Within PBEsol on HSE06 geometries, Zn on Ga's site in InGaZnO4 (P2/m) (Ga and Zn ordered in rows, charge +1, spin 1, about Cs symmetry, nucleus: O with 2 Ga at 1.91 to 2.15 Å and 2 Zn at 1.97 to 2.01 Å, 2.61 Å from the atom with the most spin, mean of 2 alike) (remark: the sign means little, as η is near 1) is found to have an eQV_zz/h at the ¹⁷O nucleus of -2.21 MHz.
A Mo-on-Hf substitution in monoclinic hafnia (P2_1/c) (charge 0, spin 1, about C1 symmetry, nucleus: O with 2 Hf at 2.04 to 2.11 Å and 1 Mo at 2.05 Å, 2.05 Å from the atom with the most spin) was studied in r²SCAN on HSE06 geometries, where its eQV_zz/h at the ¹⁷O nucleus equals -2.85 MHz and its Voronoi atomic spin population ρ equals 0.081 electrons.
The C–Cu complex (C_{O}–Cu_{i}) in alpha-quartz silica (P3_221) (charge +1, spin 1, about C1 symmetry, nucleus: O with 2 Si at 1.60 to 1.62 Å, 2.84 Å from the atom with the most spin) was studied in r²SCAN on HSE06 geometries (remark: the ground state is unsure), where its eQV_zz/h at the ¹⁷O nucleus equals -4.97 MHz and its Voronoi atomic spin population ρ equals 0.032 electrons.
The C–O complex (C_{Al}–O_{i}) in α-aluminum oxide (R-3c) (charge +2, spin 1/2, about C1 symmetry, nucleus: O with 1 O at 1.40 Å and 1 C at 1.41 Å, part of the defect, 2.08 Å from the atom with the most spin) was studied in HSE06 (remark: the sign means little, as η is near 1), where its eQV_zz/h at the ¹⁷O nucleus equals 17.7 MHz and its asymmetry parameter of the electric-field-gradient (EFG) tensor equals 0.97.
Within r²SCAN on HSE06 geometries, the Ge–vacancy complex (Ge_{Ga}–V_{Ga}) in β-gallium(III) oxide (C2/m) (charge 0, spin 1, on the Ga site with 4 O at a mean 1.84 Å and the Ga site with 4 O at a mean 1.84 Å, about C2h symmetry, nucleus: O with 2 Ga at 1.98 Å, with the most spin, mean of 2 alike) is found to have an eQV_zz/h at the ¹⁷O nucleus of -14.1 MHz and a Voronoi atomic spin population ρ of 0.900 electrons.
A Cu-on-Hf substitution in ordered Hf0.5Zr0.5O2 (Pc) (polar orthorhombic phase, Hf and Zr in alternate (001) planes, charge -2, spin 1/2, about C1 symmetry, nucleus: O with 2 Zr at 2.12 to 2.26 Å and 2 Hf at 2.13 to 2.25 Å, 4.45 Å from the atom with the most spin) was studied in r²SCAN on HSE06 geometries, where its eQV_zz/h at the ¹⁷O nucleus equals -1.56 MHz and its Voronoi atomic spin population ρ equals 0.006 electrons.